We ran rSCAN on Cd1 Pb3 Se4 in C2/m (+1.5% biaxial strain in the (100) plane) and found that its volume is 28.0 Å³ per atom.

We ran PW91 on O8 Ti2 V1 W1 in Pmmm (-1% uniaxial strain along [100]) and found that its density of states within about 0.4 eV of the Fermi level is 0.470 states/eV per atom, its spin polarisation near the Fermi level is 55.70 %, its largest spin moment on one atom is 1.284 μB, its energy relative to the unstrained cell is 1.009 meV/atom and its uniaxial stress, positive in tension is -2.903 GPa.

We ran PET-MAD-S 1.6 (machine-learned potential) on NaLiGa2Te4 in P-421m (remark: doubtful: it relaxed to a cell whose proportions differ from the given one's by over 8%) and found that its volume is 32.4 Å³ per atom.

When Pb3 V1 in Pm-3n is calculated with r2SCAN+rVV10, the density of states within about 0.2 eV of the Fermi level is 0.662 states/eV per atom, the spin polarisation near the Fermi level is 7.23 % and the largest spin moment on one atom is 2.852 μB.

When ordered Si0.5Ge2.5P4 in Pm is calculated with r2SCAN meta-GGA, the shortest distance from Si to its first shell of neighbours is 2.206 Å and the longest distance from Si to its first shell of neighbours is 2.291 Å.

We ran DFT (PBEsol) on a 2D sheet of Cu1 Se1 (on the lattice of FeSe) and found that its mean distance to the nearest neighbour is 2.412 Å, its height between the outermost atoms is 3.190 Å and its mean distance from the Cu site to its 8 nearest neighbours is 2.486 Å.

We ran PET-MAD-S 1.6 (machine-learned potential) on ordered Si0.5Ge0.25Sn0.25 in P3m1 (-0.8% uniaxial strain along [11-20]) and found that its volume is 24.2 Å³ per atom.

When Fe2 Pd9 Pt1 in P4/mmm is calculated with WC, the calculated band gap is 0.00 eV.

When tetragonal SrRuO3 in I4/mcm (+1.5% biaxial strain in the (110) plane, other dimensions held) is calculated with r2SCAN meta-GGA, the magnetic moment is 0.41 μB per atom. In experiments on unstrained SrRuO3 (orthorhombic perovskite, Pnma), the saturation moment per atom is 0.28 μB.

When Ga3 Zn1 in Pm-3m is calculated with DFT (PBEsol), the lowest optical phonon at the zone centre (negative if imaginary) is 76.52 cm⁻¹.

We ran DFT (PBEsol) on C5 Pb1 Si4 in P3m1 and found that its volume is 11.7 Å³ per atom.

We ran DFT-LDA on Mo1 S1 Se1 in P-6m2 (-0.8% biaxial strain in the (0001) plane) and found that its calculated smallest direct gap is 0.994 eV.

We ran PET-OMat-S (machine-learned potential) on ordered In0.5Ga0.125Al0.375N in Cm (+1% biaxial strain in the (001) plane) and found that its volume is 13.5 Å³ per atom.

When W4Mo3 in Fmmm (+1% biaxial strain in the (001) plane, other dimensions held) is calculated with vdW-DF-cx, the calculated band gap is 0.00 eV.

We ran HSE03 on a sheet of Sn2SSe and found that its calculated smallest direct gap is 1.595 eV.

When Li1 O3 P1 in R3m is calculated with PBE+D3, the hole mass (harmonic mean over directions) is 1.971 m_e.

We ran rigid-ion Morse (force field) on Sr2MgGe2O7 in P-421m (-0.5% uniaxial strain along [001]) and found that its energy relative to the unstrained cell is 0.075 meV/atom and its uniaxial stress, positive in tension is -0.326 GPa.

We ran r2SCAN meta-GGA on N4 Nb3 V1 in Pm-3m (remark: doubtful: the run may have ended in a false, metastable or unconverged electronic or spin state) and found that its density of states within about 0.2 eV of the Fermi level is 0.584 states/eV per atom and its largest spin moment on one atom is 0.000 μB.

When ordered Sc0.5In0.5N in C2/m (-0.5% biaxial strain in the (001) plane) is calculated with DFT (PBEsol), the volume is 11.8 Å³ per atom.

We ran PET-OMat-S (machine-learned potential) on Ce1 Ti1 in R-3m (remark: without LO-TO splitting) and found that its highest zone-center phonon is 139 cm⁻¹.

When Bi1 Ga1 N4 Sc2 in C2/m is calculated with PET-OMAD-S (machine-learned potential), the lowest optical phonon at the zone centre (negative if imaginary) is -138.6 cm⁻¹.

We ran DFT (PBEsol) on Ca2 Cl2 Cu1 O2 in I4/mmm (+1.2% shear strain between [110] and [001]) and found that its mean distance to the nearest neighbour is 2.305 Å, its shortest distance from Ca to its first shell of neighbours is 2.464 Å and its longest distance from Ca to its first shell of neighbours is 2.475 Å.

We ran r2SCAN meta-GGA on In4B4As3Sb5 in Pmm2 (-1.5% uniaxial strain along [100]) and found that its volume is 23.7 Å³ per atom.

When As1 Ba1 O2 Ta1 in P4/mmm is calculated with r2SCAN meta-GGA, the density of states within about 0.2 eV of the Fermi level is 0.169 states/eV per atom.

We ran SevenNet-l3i5 (machine-learned potential) on La1 Nb2 O8 Y1 in C2 and found that its shear modulus (Hill average) is 40.05 GPa, its Young's modulus (Hill average) is 107.2 GPa, its Poisson's ratio (Hill average) is 0.338, its longitudinal speed of sound in a polycrystal is 5.449 km/s, its transverse speed of sound in a polycrystal is 2.694 km/s and its elastic Debye temperature is 377.4 K.

When ordered Si0.5Ge0.5 in P-6m2 is calculated with r2SCAN meta-GGA, the volume is 21.4 Å³ per atom.

When Al1 La1 O6 Y2 in P3m1 is calculated with DFT (PBE) (remark: doubtful), the hole mass (harmonic mean over directions) is 7.672 m_e.

We ran rev-vdW-DF2 on P1 Pb1 Sb1 Si1 in R3m (on the lattice of PbSiAsSb) and found that its lowest optical phonon at the zone centre (negative if imaginary) is 42.74 cm⁻¹.

When In1 O7 Si2 Y1 in C2 is calculated with HSE06 hybrid DFT, the calculated band gap is 5.24 eV.

When ordered Ge0.3Si0.7 in Imm2 (+3% biaxial strain in the (001) plane, other dimensions held) is calculated with Tersoff (force field), the energy relative to the unstrained cell is 22.66 meV/atom and the mean in-plane stress, positive in tension is 5.466 GPa.

When ordered Al0.25Ga0.75P in P-43m (+1.5% biaxial strain in the (001) plane) is calculated with HSE06@PBE, the calculated smallest direct gap is 2.100 eV.

When a 2D sheet of Cl1 In1 O1 is calculated with PBE+D3(BJ), the ionization energy is 7.69 eV.